First-principles data

At the DFT-r2SCAN level, LaNbSi in P4/nmm shows a worst-axis resistivity scaling figure of merit ρ_0 × λ of 59.3 ×10⁻¹⁶ Ω m².
According to HSE06 + spin-orbit coupling, Cu2MgSnSe4 in P-42m has a thermopower S (undoped, T = 300 K) of -388 uV/K, a thermopower S (undoped, T = 600 K) of -205 uV/K and a thermopower S (undoped, T = 900 K) of -144 uV/K.
According to DFT-r2SCAN, a neutral Nb vacancy in NbCrP in Pnma, orthorhombic (Nb-rich conditions) (remark: ends as Cr on Nb's site beside a vacancy of Cr) has an energy of formation of 2.48 eV.
According to r²SCAN with HSE06 band edges, Ga on Si's site in Ga4SiO8 in C2/m (in the growth that favours it most) (remark: further charges may be stable) has a charge-state 0 formation energy (E_F at the VB maximum) of 0.66 eV.
According to DFT-r2SCAN, a neutral Nd vacancy in rubidium neodymium tetraphosphate (RbNdP4O12) in C2/c, monoclinic (Nd-rich conditions) (remark: ends as Rb on Nd's site, 4.7 Å from a vacancy of Rb) has an energy of formation of 17.75 eV.
At the r²SCAN + spin-orbit coupling level, conduction-band electrons in Y2P4O13 in C2221, orthorhombic shows a Seebeck coefficient α for a doping density of 1e+21/cm³ at 300 K of 5 uV/K.
According to HSE06 + spin-orbit coupling, CaAl2Si2-type BaCd2As2 in P-3m1, trigonal has an intrinsic conductivity normalised by the relaxation time τ at 600 K of 0.00055 ×10¹⁸ per Ω m s and an intrinsic conductivity normalised by the relaxation time τ at 900 K of 0.021 ×10¹⁸ per Ω m s.
At the r²SCAN+rVV10 level, the 197Au Mössbauer spectrum of Ba6Au2Zn in Fmmm, orthorhombic shows a quadrupole splitting (QS) at the Au site of 0.56 mm/s, a zz component of the Au electric-field-gradient tensor in its principal axis system of 5.29 ×10²¹ V/m² and an EFG asymmetry (Au) of 0.11.
At the DFT-HSE06 level, an Al vacancy next to Ca at the La position in rhombohedral LAO (remark: a level of Ca_La–v_Al may be missing) shows a complex binding energy for Fermi level in the middle of the gap (energy released on pairing) of -0.43 eV and a complex binding energy for Fermi level at the conduction band minimum (energy released on pairing) of -0.43 eV.
At the DFT-r2SCAN level, Cu2HgGeSe2S2 in Fmm2, orthorhombic shows a one-dimensional rms displacement of Cu atoms at 298 K of 0.135 angstrom, a one-dimensional rms displacement of Hg atoms at 298 K of 0.151 angstrom, a one-dimensional rms displacement of Ge atoms at 298 K of 0.093 angstrom, a one-dimensional rms displacement of Se atoms at 298 K of 0.104 angstrom and a one-dimensional rms displacement of S atoms at 298 K of 0.103 angstrom.
According to r²SCAN + spin-orbit coupling, Pd6AgAu in P4/mmm, tetragonal has a magnetocrystalline anisotropy constant of 0.050 MJ/m³ and an E_MAE of 0.0064 meV per magnetic atom.
At the r²SCAN + spin-orbit coupling level, C10H8ClMnN3O2 in P-1, triclinic shows a local orbital moment on Mn with [0.67 −0.31 1] as the spin quantisation axis of 0.003 μ_B and a local orbital moment on Mn with [1 0.16 −0.35] as the spin quantisation axis of 0.002 μ_B.
According to HSE06 + spin-orbit coupling, holes in CaBi2O6 in P-31m (remark: The holes are so heavy that they may hop rather than move in bands, which the calculation assumes) has a Seebeck coefficient α for a doping density of 1e+18/cm³ at 300 K of 783 uV/K, a Seebeck coefficient α for a doping density of 1e+19/cm³ at 300 K of 585 uV/K, a Seebeck coefficient α for a doping density of 1e+20/cm³ at 300 K of 388 uV/K and a Seebeck coefficient α for a doping density of 1e+21/cm³ at 300 K of 203 uV/K.
At the r²SCAN + spin-orbit coupling level, YCo2As2 in P4/nmm, tetragonal shows a local orbital moment on Y for spin quantisation along the a axis of -0.005 μ_B.
At the r²SCAN+rVV10 level, the 197Au Mössbauer spectrum of MnAu2F8 in P-1, triclinic shows a quadrupole splitting (QS) at the Au site of -2.25 mm/s, a zz component of the Au electric-field-gradient tensor in its principal axis system of -19.9 ×10²¹ V/m² and an EFG asymmetry (Au) of 0.62.
According to r²SCAN with HSE06 band edges, interstitial Cd in Na14Cd2O9 in P-3, trigonal (under the most favorable growth conditions for the defect) (remark: further charges may be stable) has a charge-state +2 formation energy (E_F at the VB maximum) of -2.91 eV and a charge-state +1 formation energy (E_F at the VB maximum) of -0.41 eV.
According to r²SCAN + spin-orbit coupling, Mn2RhIr in I4/mmm has a magnetocrystalline anisotropy constant of -7.86 MJ/m³ and an E_MAE of -1.3 meV per magnetic atom.
According to r²SCAN+rVV10, Au(111) on MoN(0001) (δ-MoN structure) (remark: the work of adhesion missed its lab check) has a wetting angle of 0 degrees.
At the DFT-r2SCAN level, Mo6Ni6C in Fd-3m shows a ħω of the lowest plasmon of 10.21 eV.
At the HSE06 + spin-orbit coupling level, electrons in Cd2SnSiAs4 in I-42m shows a Seebeck coefficient α for a doping density of 1e+18/cm³ at 600 K of -137 uV/K, a Seebeck coefficient α for a doping density of 1e+19/cm³ at 600 K of -159 uV/K and a Seebeck coefficient α for a doping density of 1e+20/cm³ at 600 K of -92 uV/K.
According to DFT-r2SCAN, CaTaNbIr2 in I-4m2, tetragonal has a zz component of the Ir electric-field-gradient tensor in its principal axis system of -26.9 ×10²¹ V/m², an EFG asymmetry (Ir) of 0.07, an absolute value of the nuclear quadrupole coupling constant of iridium of 530 MHz and a position of the highest-frequency peak in the iridium NQR spectrum of 265 MHz.
According to DFT-r2SCAN, La5Ir2Au2 in Cmce, orthorhombic has an absolute value of the nuclear quadrupole coupling constant of gold of 75.6 MHz and a position of the highest-frequency peak in the gold NQR spectrum of 40.5 MHz.
According to r²SCAN+rVV10, LiAlO2 (100) with a Cr (110) overlayer (remark: this method failed a lab check: a work of adhesion's change between two substrates) has a separation work of 1.21 J m⁻², a work of adhesion (limited to the metal's work of cohesion) of 1.21 J m⁻² and a wetting angle of 128 degrees.
At the DFT-r2SCAN level, the 197Au Mössbauer spectrum of Sr6IrAu2 in Pnnm, orthorhombic shows a quadrupole splitting (QS) at the Au site of 0.43 mm/s, a zz component of the Au electric-field-gradient tensor in its principal axis system of 4.02 ×10²¹ V/m² and an EFG asymmetry (Au) of 0.19.